Calculated properties

ferroelectric orthorhombic hafnium dioxide, Y substituting for Hf, charge 0, spin 1/2, about C1 symmetry, nucleus: O with 3 Hf at 2.13 to 2.25 Å and 1 O at 2.34 Å, with the most spin by HSE06 (remark: a lower, rearranged state exists; the defect's images may have set the spin's place; the electron may be partly the host's own) → l = 1 component of the spin population in the atom's PAW sphere 0.488 electrons